| Crystal | Symmetry | System | Method | Remark | Result |
|---|---|---|---|---|---|
| monoclinic Ta2Cr2MoFe | C2/m | - | MS1 | doubtful: it includes the strain energy of another functional's geometry | mixing enthalpy with respect to R-3m Ta2Cr3Fe and R-3m Ta2Mo3Fe 16.27 meV per atom |
| AcBr2I | Cmcm | - | DFT (PBEsol) | without LO-TO splitting | highest optical phonon frequency at Γ 145 1/cm |
| tetragonal TaNb4 | I4/m | - | DFT-LDA | - | D(E) averaged from about 0.2 eV below to about 0.2 eV above EF 1.499 states/eV per atom |
| triclinic HfZrVTe4Se2 | P1 | - | HISS | - | net magnetization 0.2 Bohr magnetons per atom |
| MgCN2 | R-3m | (10-10) surface, 4.7 Å film | HISS | doubtful: it includes the strain energy of another functional's geometry | surface energy 1.5 J m-2 |
| IrRh3 | Pmmm | - | DFT-LDA | - | average volume per atom 13 Å³ per atom |
| orthorhombic Hf2Zn3Ga | Pmm2 | point defect Au_{Zn} (next to 2 Ga and 1 Zn), 1 out of 18 | HSE06 hybrid DFT | - | D(E) averaged from about 0.4 eV below to about 0.4 eV above EF 0.364 states/eV per atom |
| Au5Cu4Ge | P4/mmm | - | DFT (PBEsol) | - | heat of formation 0.0 eV/atom |